Formula; Space group; System; measured; Theory; Remark; Result
Pm3AgO6; P-1; -; -; DFT (r2SCAN); -; "Bader volume averaged over Ag sites 16.1 Å3; Bader volume averaged over Pm sites 15.9 Å3; Bader volume averaged over O sites 13.9 Å3"
RbSr(CO3)F; P-6m2; -; -; r²SCAN shifted to the HSE06 gap; -; "refractive index in the long-wavelength limit 1.53; high-frequency dielectric constant 2.34; optical constant n at 589 nm 1.54; long-wavelength birefringence 0.093; birefringence value (Δn) at λ = 589 nm 0.098; νd 74"
C20H14N2; P-1; -; -; r²SCAN+rVV10; -; "single-crystal elastic constant C11 22.3 GPa; single-crystal elastic constant C12 19.3 GPa; single-crystal elastic constant C13 10.5 GPa; single-crystal elastic constant C22 29.4 GPa; single-crystal elastic constant C23 8.4 GPa; single-crystal elastic constant C33 13.3 GPa"
Mg4Ag2Al; R-3m; -; -; DFT (r2SCAN); -; "unscreened plasma energy of the conduction electrons 6.69 eV; smallest eigenvalue of the unscreened plasma frequency tensor 6.34 eV; lowest plasmon excitation energy 10.65 eV; plasmonic figure of merit −ε′/ε″ at 633 nm 0.65; total solar absorptance of an opaque surface 24 %; light transmittance τv of a 10 nm layer 17 %"
lithium fluorosilicate; P42/mnm; -; Li2SiF6 (hexagonal, P321): density = 2.8 g/cm³; DFT (r2SCAN); -; "distance to the convex hull 0.0 meV atom⁻¹; atomisation energy per atom 4.84 eV per atom; ρ_calc 3.04 g/cc"
molybdenum disulphide; P63/mmc; -; -; r²SCAN+rVV10; -; energy separation between the two highest valence bands 0.46 eV
Ca3Ni7Pt2; R-3m; -; -; DFT (r2SCAN); -; "smallest nickel–nickel separation d_min 2.49 Å; Ni–Pt nearest-neighbor distance 2.52 Å; Ca–Ni nearest-neighbor distance 2.88 Å; Ca–Pt nearest-neighbor distance 2.91 Å"
Hf3TiRh4; P4/mmm; -; -; DFT (r2SCAN); -; "number of 5d electrons per hafnium atom in filled states 2.9; occupied Hf 5d band center relative to the Fermi level -3.29 eV; number of 3d electrons per titanium atom in filled states 2.7; occupied Ti 3d band center relative to the Fermi level -2.77 eV; number of 4d electrons per rhodium atom in filled states 8.3; occupied Rh 4d band center relative to the Fermi level -3.49 eV"
Tl4Pu3TiS8; R-3m; -; -; r²SCAN+rVV10; -; magnetic moment per atom 1.00 μB/atom
CuVS2; P63/mmc; -; -; DFT (r2SCAN); With all its spins parallel, the crystal lies 31 meV per spin above this order in r2SCAN, which is far less than in the model. So its spins don't follow the model, and none of these values can be relied on; ⟨μ_spin(V)⟩ including induced moments 0.67 μB
Ba2SiTe5; Cm; -; -; r²SCAN+rVV10; -; volume per atom 38.5 Å³/atom
Rb2ReF6; P-3m1; -; -; DFT (r2SCAN); -; "electron density-of-states effective mass 21 m0; NC (300 K) 2.4e+21 per cm³; energy separation to the next conduction band of the same spin 0.00 eV; hole eff. mass 31 m0; effective hole mass for density of states calculations 26 m0; valence band effective density of states Nv at 300 K 3.3e+21 per cm³"
orthorhombic gadolinium trifluoride; -; -; -; r²SCAN shifted to the HSE06 gap; -; "direct absorption onset at α = 1 μm⁻¹ 9.76 eV; theoretical E_onset − Eg 0.07 eV; direct absorption onset at α = 10 μm⁻¹ 9.88 eV; α_dir(589 nm) 0.00 per μm; theoretical maximum power conversion efficiency of a 0.5 μm thick solar cell from direct absorption 0.0 %"
CsZnUTe3; Cmcm; -; -; r²SCAN+rVV10; -; "valence band edge splitting ΔEv between spin channels 1.51 eV; spin splitting between the conduction band edges 0.27 eV"
Na3Sc2PuS6; C2/m; -; -; r²SCAN shifted to the HSE06 gap; -; "theoretical E_onset − Eg 0.18 eV; direct absorption onset at α = 10 μm⁻¹ 3.19 eV; α_dir(589 nm) 0.00 per μm; theoretical maximum power conversion efficiency of a 0.5 μm thick solar cell from direct absorption 10.4 %"
CaAg2Ga3; C2/m; -; -; DFT (r2SCAN); -; "spectral extent of optical hyperbolicity 0.00 eV; average imaginary part of the interband relative permittivity (800–2500 nm) 57"
Li2CeNpF8; I-4; -; -; r²SCAN+U shifted to the HSE06 gap; -; "refractive index in the long-wavelength limit 1.53; high-frequency dielectric constant 2.33; optical constant n at 589 nm 1.54; long-wavelength birefringence 0.033; birefringence value (Δn) at λ = 589 nm 0.038; νd 58"
ZrRuIrIn; F-43m; -; -; DFT (r2SCAN); -; "wavelength at the reflectance minimum 490 nm; reflectivity at the dip 42 %"
La6BiSb3Te2; C2/m; -; -; r²SCAN+rVV10; -; "unscreened plasma frequency 3.31 eV; root mean square (RMS) electron velocity on the Fermi surface 6.43 ×10⁵ m/s; interconnect figure of merit ρλ 29.5 ×10⁻¹⁶ Ω m²; lowest plasma frequency ωp 3.23 eV; Drude plasma energy (maximum over directions) 3.35 eV; resistivity–mean free path product along the best axis 28.5 ×10⁻¹⁶ Ω m²"
KNa3Pa2Se6; C2/m; -; -; r²SCAN+rVV10; -; "avg. Bader charge (K) 0.77 e; avg. Bader charge (Na) 0.86 e; avg. Bader charge (Pa) 2.10 e; avg. Bader charge (Se) -1.26 e"
MnPd6Cu; P4/mmm; -; -; DFT (r2SCAN); -; "d ln M/d ln V 0.30; bulk modulus 169 GPa"
Mg2ZrZn6; P6/mmm; -; -; DFT (r2SCAN); -; "small-sphere absorption in water over the 400–700 nm range 14 μm²/μm³; small-sphere absorption in water over the 700–1350 nm range 3.3 μm²/μm³"
Ti4Pd2Zn; R-3m; -; -; DFT (r2SCAN); -; density of states at the Fermi level 0.59 per eV per atom
RbBrCl4; P-1; -; -; hybrid DFT (HSE06); -; "theoretical minimum direct band gap 3.06 eV; theoretical E_gap with SO coupling 3.03 eV"
BaPt4Sn2; I4/mcm; -; -; DFT (r2SCAN); -; resistivity–mean free path product along the worst axis 23.7 ×10⁻¹⁶ Ω m²
CaGa2SiN4; I-42m; -; -; r²SCAN shifted to the HSE06 gap; -; "n(E ⊥ c) at 589 nm 2.30; refractive index n in the crystallographic c direction at λ = 589 nm 2.26"
V6Sn2C; P-62m; -; -; DFT (r2SCAN); -; "unscreened plasma frequency 2.17 eV; root mean square (RMS) electron velocity on the Fermi surface 2.47 ×10⁵ m/s; interconnect figure of merit ρλ 27.4 ×10⁻¹⁶ Ω m²; lowest plasma frequency ωp 2.02 eV; Drude plasma energy (maximum over directions) 2.45 eV; resistivity–mean free path product along the best axis 21.4 ×10⁻¹⁶ Ω m²"
Y3ReC3; Cmcm; -; -; DFT (r2SCAN); -; "Bader volume averaged over Y sites 14.8 Å3; Bader volume averaged over Re sites 22.6 Å3; Bader volume averaged over C sites 16.8 Å3"
LaRhSn3; P2/m; -; -; DFT (r2SCAN); -; "colour parameter L* 73; color coordinate a* 2; b* 2; C* 2"
CaBiS2Cl; C2/m; -; -; r²SCAN+rVV10; -; "Bi–S nearest-neighbor distance 2.61 Å; Ca–Cl nearest-neighbor distance 2.73 Å; Ca–S nearest-neighbor distance 2.77 Å"
Co3PdSb12; R-3; Sb-121 Mossbauer data; -; DFT (r2SCAN); -; average Mössbauer isomer shift (IS) referenced to InSb -0.93 mm/s
Nb7S8; P3m1; -; -; DFT (r2SCAN); -; "colour parameter L* 75; color coordinate a* -1; b* 0.00; C* 1"